Calculated properties

1. Fe (iron) [Im3̄m], (100) cleavage through a layer of substitutional Al on Fe sites, 3.22 Al atoms/nm² (1 per 4 primitive surface cells), charge-neutral supercell, cleaved between atomic layers 1.39 Å apart: r2SCAN+rVV10 on rescaled PBEsol geometries (remark: not checked against measurements) maximum traction under rigid separation (estimated at the PBEsol peak-traction opening) 31.1 GPa